1. AlAu2BaGa (space group I-4m2, tetragonal): HSE12 average volume per atom 23 Å³/atom
2. ordered HgS0.75Se0.25 (space group Pmn2_1, orthorhombic): Stillinger-Weber (force field) average volume per atom 26 Å³/atom